Calculated properties

## PtAg<sub>3</sub>Au<sub>3</sub>In<sub>5</sub> (P3m1)
N12 results
density of states within about 0.4 eV of the Fermi energy: 0.390 states/eV per atom

## Zr<sub>2</sub>Hf<sub>2</sub>Ge<sub>3</sub> (C2/m)
r2SCAN results
ρ<sub>calc</sub>: 8.371 g/cc
average nearest-neighbor distance: 2.657 Å
unit-cell parameter a: 12.24 Å
unit-cell edge length b: 3.865 Å
unit-cell edge length c: 6.423 Å
β angle of the conventional unit cell: 98.56 degrees